Sn, slab model of the (110) surface, t ≈ 8 Å, outermost Sn atoms replaced with Si | DFT-r2SCAN (remark: doubtful) | DOS near EF (about ±0.2 eV): 0.451 states/eV per atom
ZnIn7 (space group Fm-3m), Ni substituting for Zn, 1 in 4 | DFT-r2SCAN | DOS near EF (about ±0.4 eV): 0.490 states/eV per atom
ordered Mg₀.₅Zn₀.₅Te (space group I4̄2d) | r²SCAN+rVV10 | calculated minimum direct energy gap: 2.441 eV
IrNb₈ (space group Fmmm) | PET-OMAD-S (machine-learned potential) | modulus of rigidity (Hill average): 49.78 GPa | aggregate Young's modulus Y (VRH): 136.2 GPa | Poisson's ratio (Hill): 0.368 | speed of sound (longitudinal, polycrystalline): 4.858 km/s | speed of sound (shear waves, polycrystal): 2.220 km/s | Debye temperature (elastic): 289.2 K